monoclinic CaSnO3 (calcium stannate) (#15) | DFT (r2SCAN) | energy above hull 30 meV/atom | cohesive energy 5.24 eV/atom | density 5.49 g/cm³ | formation energy with spin-orbit coupling -2.465 eV/atom; vs experiment: CaSnO3 (perovskite type, Pnma): density 5.572 g/cm³ (X-ray cell volume)
monoclinic TlAg2TeBr8 (#10) | r²SCAN+rVV10 | mean Bader charge (Tl) 0.83 e | mean Bader charge (Ag) 0.57 e | mean Bader charge (Te) 1.37 e | mean Bader charge (Br) -0.42 e
tetragonal CaLaRh2N2 (#115) | DFT (r2SCAN) | wavelength (dip in reflectance) 590 nm | reflectance (dip in reflectance) 48 %
rhombohedral Ba2GaNbO6 (#166) | DFT (r2SCAN) | volume 13.8 Å³/atom
triclinic Ba13Mg2 (#2) | DFT (r2SCAN) | volume 60.8 Å³/atom
orthorhombic Sn2Bi (#69) | r²SCAN+rVV10 | formation energy 0.10 eV/atom
hexagonal La3RhPd2In3 (#189) | DFT (r2SCAN) | states at the Fermi level 0.69 per eV per atom
ZrVRu (Imma) | DFT (r2SCAN) | resistivity times mean free path along worst axis 12.9 ×10⁻¹⁶ Ω m²